Computed values

Calculations on GaAlN$_2$ (P4/mmm) (+2% biaxial strain in the (100) plane) with DFT-PBEsol yield an energy relative to the unstrained cell of 12.31 meV/atom and a mean in-plane stress, positive in tension of 11.29 GPa.